DFT-PBEsol predicts that SrPd$_4$Pt (Cmmm) has an E$_f$ of -0.38 eV per atom. revPBE predicts that NiSiAs (F-43m) (remark: doubtful: it includes the strain energy of another functional's geometry) has an E$_f$ of -0.01 eV per atom.